Simulation summary

clean (0001) facet of Ru, reaction HfCp(NMe2)3 → C11H22HfN3* + H* (by C-H scission; HfCp(NMe2)3 = (cyclopentadienyl)tris(dimethylamido)hafnium) at a full inhibitor layer of butyl(dimethylamino)dimethylsilane (bound by SiMe2(nBu)(NMe2) → SiC8H20N* + ½ H2; 1.9 per nm²), less one molecule per cell,, 1.57 nm² cell, gas at 10 Pa by transition-state theory on rev-vdW-DF2//r²SCAN+rVV10 (remark: not checked against measurements; an unconfirmed saddle; assumes that the H is carried off; the inhibitors move aside, over an unknown barrier; with estimated vibrations) → base-10 logarithm of the per-site net rate in s⁻¹ at 150 °C, assuming no competing reactions 4.1, base-10 logarithm of the per-site net rate in s⁻¹ at 250 °C, assuming no competing reactions 3.9, base-10 logarithm of the per-site net rate in s⁻¹ at 350 °C, assuming no competing reactions 2.6
bare (100) face of TiN, reaction RuCpEt(CO)2 → Ru(C5H5)(CO)2* + Et* (RuCpEt(CO)2 = dicarbonyl(cyclopentadienyl)(ethyl)ruthenium) at a full inhibitor layer of bis(dimethylamino)dimethylsilane (bound by SiMe2(NMe2)2 → SiC4H12N* + C2H6N*; 1.1 per nm²), 1.78 nm² cell, gas at 10 Pa by transition-state theory on optB88-vdW//r²SCAN+rVV10 (remark: not checked against measurements; its electronic state is in doubt; other bonds change too; the inhibitors move aside, over an unknown barrier; the product can fall back, so it assumes a further step that takes 1 s; with estimated vibrations) → base-10 logarithm of the per-site net rate in s⁻¹ at 150 °C, assuming no competing reactions -9.1, base-10 logarithm of the per-site net rate in s⁻¹ at 250 °C, assuming no competing reactions -10.2, base-10 logarithm of the per-site net rate in s⁻¹ at 350 °C, assuming no competing reactions -10.9
clean (110) facet of W, reaction W(CO)6 → W(CO)5* + CO* at a full inhibitor layer of butanethiol (bound by BuSH → C4H9S* + ½ H2; 6.1 per nm²), less one molecule per cell,, 1.48 nm² cell, gas at 10 Pa by transition-state theory on optB88-vdW//r²SCAN+rVV10 (remark: not checked against measurements; a structure isn't fully relaxed; an upper limit; from a constrained structure, not a true saddle; the final products' energy is unknown; the reference layer relaxed to a lower form; the top may be a constrained point on the way into the layer; the true top may be higher; with estimated vibrations) → base-10 logarithm of the per-site net rate in s⁻¹ at 150 °C, assuming no competing reactions -28.3, base-10 logarithm of the per-site net rate in s⁻¹ at 250 °C, assuming no competing reactions -23.1, base-10 logarithm of the per-site net rate in s⁻¹ at 350 °C, assuming no competing reactions -19.4
amorphous HfO<sub>2</sub> with 6.7 OH/nm², reaction C6H9* + H2O → BuCCH + OH* at a full inhibitor layer of 1-hexyne (bound by BuCCH + OH* → C6H9* + H2O; 5.0 per nm²), 1.19 nm² cell, gas at 10 Pa by transition-state theory on r²SCAN+rVV10 (remark: this method missed its lab check on layers' densities and losses; one patch of a glass that a learned potential made; other bonds change too; the loss may only thin the layer; the reference surface relaxed to a lower form) → base-10 logarithm of the per-site net rate in s⁻¹ at 150 °C, assuming no competing reactions 4.2, base-10 logarithm of the per-site net rate in s⁻¹ at 250 °C, assuming no competing reactions 3.7, base-10 logarithm of the per-site net rate in s⁻¹ at 350 °C, assuming no competing reactions 3.3, base-10 logarithm of the per-site net rate in s⁻¹ at 450 °C, assuming no competing reactions 3.0